* dissociation of an isolated GeF$_{4}$ molecule into GeF$_{3}$ and F⁻ upon capture of a free electron: ωB97M-V//ωB97X-D3(BJ) (remark: not checked against measurements) thermochemical threshold energy at 0 K 1.86 eV
* the gas-phase dissociative ionization e⁻ + Ta(NEt2)3 → Ta(NEt2)2 + NEt2⁺ (rearranged) + 2 e⁻: PBE0-D3(BJ)//ωB97X-D3(BJ) (remark: not checked against measurements) thermochemical threshold energy at 0 K 8.69 eV
* dissociation of an isolated ZrH$_{3}$Cl molecule into ZrH$_{2}$Cl and H⁻ upon capture of a free electron: B2GP-PLYP-D3(BJ)//ωB97X-D3(BJ) (remark: not checked against measurements; a structure keeps a stray imaginary mode) thermochemical threshold energy at 0 K 2.46 eV
* the gas-phase dissociative electron attachment e⁻ + dmamp → (CH3)2NCH2C(O)CH3 + CH3⁻, parent molecule: 1-dimethylamino-2-methyl-2-propoxyl radical: r²SCAN-D4//ωB97X-D3(BJ) (remark: not checked against measurements) thermochemical threshold energy at 0 K 0.46 eV
* gas-phase dissociative ionization e⁻ + SnMeI → SnMe + I⁺ + 2 e⁻: PBE0-D3(BJ)//ωB97X-D3(BJ) (remark: not checked against measurements) thermochemical threshold energy at 0 K 13.21 eV
* the gas-phase dissociative ionization e⁻ + OEt → C2H5 + O⁺ + 2 e⁻, parent molecule: ethoxyl radical: PBE0-D3(BJ)//ωB97X-D3(BJ) (remark: not checked against measurements; a structure keeps a stray imaginary mode) thermochemical threshold energy at 0 K 17.82 eV
* appearance of F⁺ from gaseous SiFCl$_{2}$ under electron impact (co-products: SiCl$_{2}$ + 2 e⁻): CCSD(T)//ωB97X-D3(BJ) (remark: not checked against measurements) thermochemical threshold energy at 0 K 21.95 eV
* gas-phase formation of the bare S⁺ ion via e⁻ + S(OH) → S⁺ + OH + 2e⁻: CCSD(T)//ωB97X-D3(BJ) (remark: not checked against measurements) thermochemical threshold energy at 0 K 13.45 eV
* dipolar dissociation (DD) channel e⁻ + OCH$_{3}$ → O⁻ + [CH$_{3}$]⁺ + e⁻ (gas phase), parent molecule: methoxy radical: PBE0-D3(BJ)//ωB97X-D3(BJ) (remark: not checked against measurements) thermochemical threshold energy at 0 K 12.55 eV
* gas-phase ion-pair formation e⁻ + Co(C2Me2)(CO)(NO) → Co(C2Me2)(NO)⁻ + CO⁺ + e⁻, C2Me2: 2-butyne: PBE0-D3(BJ)//ωB97X-D3(BJ) (remark: not checked against measurements) thermochemical threshold energy at 0 K 14.39 eV
* gas-phase dissociative ionization e⁻ + AlH2(OEt) → AlH2 + OEt⁺ (rearranged) + 2 e⁻: r²SCAN-D4//ωB97X-D3(BJ) (remark: not checked against measurements) thermochemical threshold energy at 0 K 11.07 eV
* the gas-phase dissociative ionization e⁻ + ScBr2(NH2) → ScBr2 + NH2⁺ + 2 e⁻: PBE0-D3(BJ)//ωB97X-D3(BJ) (remark: not checked against measurements) thermochemical threshold energy at 0 K 15.39 eV